Compound & Space group & System & Theory & Remark & Result & expt. \\
\hline
β-InSe & P63/mmc & Nb substituting for In, 1 in 16 & r2SCAN+D3(BJ) & - & lattice parameter along the a axis 4.021 Å; unit cell dimension c 16.93 Å; average distance from the dopant site to its 4 nearest neighbors 2.610 Å; ΔV_atom/V_atom -0.578 % & - \\
HfZrMoZn(110) slab & P4mm, no. 99 & 11.9 Å thick layer & DFT-r2SCAN & - & mean nearest-neighbor separation 2.798 Å; separation of the film's two opposite outermost atomic planes 9.613 Å; minimum nearest-neighbour distance 2.739 Å & - \\
ordered SrMg₀.₅Zn₀.₅ & - & thin (110)-oriented layer, ~8 Å thick, outermost Mg replaced by Tl & v2-sregTM & doubtful & density of states N(E) averaged over approximately EF ± 0.2 eV 1.035 states/eV per atom & - \\
huanzalaite (magnesium tungsten oxide) & - & - & DSH & - & calculated maximum bandgap in the neighbourhood of the Fermi energy 6.011 eV; calculated HOMO-LUMO gap 6.011 eV & band gap = 4.06 eV (wolframite, direct, optical absorption) \\